When Sc substituting for Si at the 30° Si-core basal Shockley partial in SiC in P6_3mc (4H polytype, Burgers vector 1/3⟨1-100⟩, line along ⟨11-20⟩, glide plane (0001), core structure: glide set, with its core atoms paired along the line, one defect per 12.3 Å of line) is calculated with r2SCAN (remark: this method missed its lab check in Si), the binding energy to the dislocation (positive if they attract, charge -1) is 1.03 eV and the binding energy to the dislocation (positive if they attract, charge 0) is 1.47 eV.
We ran r2SCAN on S-site Cl at the 30° Zn-core Shockley partial in ZnS in F-43m (Burgers vector 1/6⟨112⟩, line along ⟨110⟩, glide plane (111), core structure: glide set, unreconstructed, one defect per 15.2 Å of line) (remark: this method missed its lab check in Si; only the best place tried, as it's hardly bound or is repelled; includes the potential of a charged line, which depends on the cell) and found that its binding energy to the dislocation (positive if they attract, charge +1) is -0.27 eV.
We ran dielectric-dependent r2SCAN hybrid on r2SCAN geometries on Cu on Ga's site at the threading screw (c-type) dislocation in GaN in P63mc (Burgers vector [0001], line along [0001], lowest core structure found, one defect per 10.4 Å of line) (remark: the same calculation in r2SCAN missed its lab check in Si) and found that its binding energy to the dislocation (positive if they attract, Fermi level at mid-gap, charge +1 at the core and -1 in the bulk) is 3.23 eV.
When Nb-site Os impurity at the edge dislocation (b = 1/2⟨111⟩) in Nb in Im-3m (Burgers vector 1/2⟨111⟩, line along ⟨112⟩, glide plane (110), one defect per 8.0 Å of line) is calculated with r2SCAN on PBEsol geometries (remark: this method missed its lab check in other metals; only the best place tried, as it's hardly bound or is repelled), the binding energy to the dislocation (positive if they attract) is -0.04 eV.
We ran HSE06 on r2SCAN geometries on In substituting for B at the B core of a 30° Shockley partial in BP in F-43m (Burgers vector 1/6⟨112⟩, line along ⟨110⟩, glide plane (111), core structure: glide set, with its core atoms paired along the line, one defect per 12.8 Å of line) (remark: the same calculation in r2SCAN missed its lab check in Si) and found that its binding energy to the dislocation (positive if they attract, charge 0) is 1.27 eV.
We ran r2SCAN on vanadium interstitial at the 30° Shockley partial in Si in Fd-3m (Burgers vector 1/6⟨112⟩, line along ⟨110⟩, glide plane (111), core structure: glide set, with its core atoms paired along the line, one defect per 15.4 Å of line) (remark: this method missed its lab check) and found that its binding energy to the dislocation (positive if they attract, Fermi level 0.14 eV above the valence band) is 0.16 eV and its binding energy to the dislocation (positive if they attract, Fermi level 0.73 eV above the valence band) is 0.16 eV.
When Ar solute substituting for Ta at the screw dislocation with Burgers vector 1/2⟨111⟩ in Ta in Im-3m (Burgers vector 1/2⟨111⟩, line along ⟨111⟩, one defect per 8.5 Å of line) is calculated with RPBE on PBEsol geometries (remark: the same calculation in r2SCAN missed its lab check), the binding energy to the dislocation (positive if they attract) is 0.58 eV.
We ran r2SCAN on interstitial Zn at the core of the 30° Shockley partial dislocation with Al core atoms in AlAs in F-43m (Burgers vector 1/6⟨112⟩, line along ⟨110⟩, glide plane (111), core structure: glide set, with its core atoms paired along the line, one defect per 16.1 Å of line) (remark: this method missed its lab check in Si; includes the potential of a charged line, which depends on the cell) and found that its binding energy to the dislocation (positive if they attract, charge +2) is 1.12 eV and its binding energy to the dislocation (positive if they attract, charge +1) is 1.15 eV.
When C on P's site at the P core of the 30° Shockley partial in GaP in F-43m (Burgers vector 1/6⟨112⟩, line along ⟨110⟩, glide plane (111), core structure: glide set, with its core atoms paired along the line, one defect per 15.4 Å of line) is calculated with dielectric-dependent r2SCAN hybrid on r2SCAN geometries (remark: the same calculation in r2SCAN missed its lab check in Si; includes the potential of a charged line, which depends on the cell), the binding energy to the dislocation (positive if they attract, charge -1) is 0.53 eV.
We ran HSE06 on r2SCAN geometries on Ni in an interstitial site at the Ga core of the sessile vacancy-type Frank partial in GaAs in F-43m (Burgers vector 1/3⟨111⟩, line along ⟨110⟩, fault plane (111), lowest core structure found, one defect per 16.0 Å of line) (remark: the same calculation in r2SCAN missed its lab check in Si) and found that its binding energy to the dislocation (positive if they attract, charge 0) is 0.88 eV.
We ran r2SCAN on fluorine interstitial at the Lomer edge dislocation in Ge in Fd-3m (Burgers vector 1/2⟨110⟩, line along ⟨110⟩, glide plane (001), core structure: 5/7 ring, one defect per 16.1 Å of line) (remark: this method missed its lab check in Si; the clean dislocation would itself be charged; the crystal between the cell's cores is strongly sheared) and found that its binding energy to the dislocation (positive if they attract, charge +1) is 1.11 eV.
When Na substituting for Zn at the Zn core of a 30° Shockley partial in ZnTe in F-43m (Burgers vector 1/6⟨112⟩, line along ⟨110⟩, glide plane (111), core structure: glide set, unreconstructed, one defect per 17.3 Å of line) is calculated with HSE06 on r2SCAN geometries (remark: the same calculation in r2SCAN missed its lab check in Si; includes the potential of a charged line, which depends on the cell), the binding energy to the dislocation (positive if they attract, charge -1) is 0.95 eV.